At the DFT (r2SCAN) level, RbMgPO4 (Pnma) shows a volume per atom of 16.5 Å^3/atom.